At the PBEsol level, a neutral Y vacancy (next to 3 Bi and 3 Te) in Y8SiBi3Te4 in R-3m (32-atom cell, from the pure elements) shows an E_form of 1.9 eV.
At the LDA level, neutral O_i in As6 Ga1 In7 Sb2 in Pm (relative to the pure elements, supercell of 32 atoms) (remark: doubtful: it includes the strain energy of another functional's geometry) shows an E_form of -1.6 eV.
At the r2SCAN level, a neutral B vacancy (site 2 of 3) in CrB2 in P63/mmc (48-atom cell, B-rich) shows an E_form of 1.4 eV.
At the r2SCAN level, neutral V_Zn (12-fold site) in Ca1 Zn2 in P63/mmc (36-atom cell, Zn-rich growth conditions) shows an E_form of 1.1 eV.
According to PET-MAD-S 1.6 (machine-learned potential), neutral V_Te (site 1 of 3) in Mo2 Re2 S5 Te3 in Pm (relative to the pure elements, supercell of 48 atoms) (remark: doubtful: it includes the strain energy of another functional's geometry) has an E_form of 0.9 eV.
According to HSE06, neutral V_Mo in Al8 Ir2 Mo1 in Immm (relative to the pure elements, supercell of 44 atoms) (remark: doubtful: it includes the strain energy of another functional's geometry) has an E_form of 1.2 eV.
At the r2SCAN level, a neutral O vacancy (3-fold site) in Al3PO7 in R3m (33-atom cell, from the pure elements) (remark: doubtful) shows an E_form of 7.6 eV.
According to AM05, neutral V_I in Br1 I1 K1 Rb1 in P4/mmm (relative to the pure elements, supercell of 32 atoms) (remark: doubtful: it includes the strain energy of another functional's geometry) has an E_form of 4.1 eV.
At the r2SCAN level, neutral V_Zn (site 1 of 6) in S1 Se2 Te3 Zn6 in P3m1 (relative to the pure elements, supercell of 36 atoms) shows an E_form of 2.5 eV.
According to r2SCAN, neutral V_Pd in Ba1 Ga4 Ir2 Pd1 in R-3m (relative to the pure elements, supercell of 32 atoms) (remark: doubtful) has an E_form of 0.8 eV.
At the MACE-MPA-0 (machine-learned potential) level, neutral V_Pd in Pd3 Se2 Tl2 in R-3m (relative to the pure elements, supercell of 28 atoms) shows an E_form of 0.7 eV.
According to LDA, a neutral Sc vacancy in Sc6In2O in Fm-3m (36-atom cell, from the pure elements) (remark: doubtful: it includes the strain energy of another functional's geometry) has an E_form of 1.8 eV.
At the optB86b-vdW level, a neutral Te interstitial in RhTe6Cl3 in R-3c (40-atom cell, from the pure elements) (remark: doubtful: it includes the strain energy of another functional's geometry) shows an E_form of 1.0 eV.
According to HSE06, neutral V_Si (next to 3 Ge, 3 Mo, 2 Si and 2 Ta) in Ge4 Mo3 Si4 Ta1 in Pm (relative to the pure elements, supercell of 24 atoms) (remark: doubtful: it includes the strain energy of another functional's geometry) has an E_form of 4.4 eV.
At the r²SCAN+D3(BJ)-ATM+SOC level, a neutral Pt vacancy (site 2 of 2) in SnPt3Se8 in P-3m1 (36-atom cell, from the pure elements) (remark: doubtful: it includes the strain energy of another functional's geometry) shows an E_form of 3.4 eV.
At the r²SCAN+SOC level, neutral V_Se (site 3 of 4) in Ba2 Se5 Si1 in Cm (relative to the pure elements, supercell of 32 atoms) (remark: doubtful: it includes the strain energy of another functional's geometry) shows an E_form of 0.2 eV.
At the r²SCAN+rVV10 level, neutral V_Pb (site 1 of 4) in Pb6 Se1 Te5 in Pmmm (relative to the pure elements, supercell of 24 atoms) (remark: doubtful: it includes the strain energy of another functional's geometry) shows an E_form of 2.5 eV.
According to optB88-vdW, neutral Vac_V in B2 Cr1 V1 in Amm2 (relative to the pure elements, supercell of 28 atoms) (remark: doubtful: it includes the strain energy of another functional's geometry) has an E_form of 3.2 eV.
According to HSE06, neutral V_Ge (site 1 of 2) in Ge1 Si7 in R3m (48-atom cell, Ge-rich growth conditions) (remark: doubtful: it includes the strain energy of another functional's geometry) has an E_form of 4.0 eV.
According to HSE06, neutral Ru_Pt (site 3 of 3) in Pt5 Ru1 Ti2 in Pbam (relative to the pure elements, supercell of 32 atoms) (remark: doubtful: it includes the strain energy of another functional's geometry) has an E_form of 0.7 eV.
According to r²SCAN+D3(BJ), neutral V_As in Al3 As1 Sb2 in I-4m2 (relative to the pure elements, supercell of 54 atoms) (remark: doubtful) has an E_form of 4.3 eV.
According to rev-vdW-DF2, neutral V_S (next to 3 W) in S4 Ta1 W1 in P-6m2 (relative to the pure elements, supercell of 24 atoms) has an E_form of 3.7 eV.
According to HSE06, neutral Sn_Pb (site 4 of 4) in Pb8 S5 Se5 Sn2 in P-1 (relative to the pure elements, supercell of 40 atoms) (remark: doubtful: it includes the strain energy of another functional's geometry) has an E_form of 0.5 eV.
At the r2SCAN level, neutral O_i in Ru3 Sc4 Si1 in P4/mmm (relative to the pure elements, supercell of 32 atoms) shows an E_form of -3.5 eV.